First-principles data

Within HISS, Ga on Al's site near the interface of amorphous Al2O3 on amorphous InGaZn4O7 (1.8 Å into the amorphous Al2O3 from interface 2, at a site bonded to 5 O) (remark: one site in one model; shallow levels aren't counted) is found to have a preferred charge state for a Fermi level at the valence band top of amorphous InGaZn4O7 of 2 e and an equilibrium charge state at EF = EC in a-InGaZn4O7 of 0.00 e.
H3O⁺-assisted hydrolysis of SiF3–N(CH3)2 (a cluster mimicking SiCN) at the Si–N bond in water (3 further explicit waters, etchant at 1 mol/L, associative path) was studied in PBE0-D3(BJ)/SMD//B3LYP-D4 (remark: this method missed its lab check; ωB97M-V's Si-N barriers are far below those from measured etch rates), where its Δ‡G at 25 °C (greatest increase from the reactants or any preceding local minimum, counting those off the path) equals 49.5 kJ mol⁻¹ and its common logarithm of the transition-state theory (TST) rate per bond per second in 1 molar etchant at 25 °C equals 4.1.
Within r2SCAN with semicore states, an O atom (bonded to 3 In and 1 Zn at 2.07 to 2.20 Å) in amorphous In-Zn-O with In:Zn = 2:1 (defect-free, quenched sample 3) (remark: such values missed their lab check; a learned potential made the glass) is found to have a ¹⁷O NMR quadrupolar coupling parameter C_Q of -2.74 MHz.
Within harmonic transition-state theory on rev-vdW-DF2, the reaction SiH3CH3* → SiH2CH3* + H* on Si-terminated tetragonal MoSi2(112) precovered with 16.9 F per nm² (1.24 nm² cell) (remark: this method missed its lab check on clean surfaces' barriers; the surface itself rearranges; the layer rearranges into a higher form than its reference, and a lower one may exist; an adsorbed state may be short-lived; the layer has a lower arrangement that the search missed; may include a further rebuilding of the surface; only an estimate, as no saddle converged) is found to have a 300 °C reverse rate constant per site at unit coverages, log10(k/s⁻¹) of 5.3.